Calculations on wurtzite MgSe (P63mc) with PBE0 yield a calculated band-gap energy of 4.15 eV. Measurements on MgSe (zinc blende, F-43m) find a band gap of 4.05 eV (300 K).
Calculations on PbSb2O6-type strontium metaantimonate (P3̄1m) with PBE (remark: without LO-TO splitting) yield a top zone-centre optical mode of 616 1/cm.
With r2SCAN, we obtain for LuAuGe (P6₃mc) (remark: doubtful) an electronic density of states near the Fermi level (within about 0.2 eV) of 0.104 states/eV per atom.
Calculations on Mg₄PbGe (P4/mmm) with PBEsol yield a modulus of rigidity (Hill average) of 31.68 GPa, a VRH Young's modulus of 77.16 GPa, a highest phonon frequency at q = 0 for the cell used in the calculation of 306.0 1/cm, a ΔE_mix vs. Fm3̄m Mg₂Pb and Fm3̄m Mg₂Ge of 20.7 meV atom⁻¹, a ν_VRH of 0.218 and an aggregate compressional wave velocity V_P of 4.483 km s⁻¹.